Calculations on interstitial H near the interface of orthorhombic Hf0.5Zr0.5O2(100) on amorphous Al2O3 (6.4 Å into the orthorhombic Hf0.5Zr0.5O2 from interface 1, bonded to 1 O at charge +1, bonded to 1 Hf + 2 Zr at charge -1) with HISS (remark: one site in one model; shallow levels aren't counted) yield a stable charge with the Fermi level at the VBM of orthorhombic Hf0.5Zr0.5O2 of 1 e and a stable charge with the Fermi level at the CBM of orthorhombic Hf0.5Zr0.5O2 of -1 e.